First-principles data

| Compound | System | Method | ΔE_sub [eV] |
|---|---|---|---|
| 3R beta-CuCNS | Mo at the Cu position, sublattice concentration 1/8 | PET-OMat-S (machine-learned potential) | 2.75 |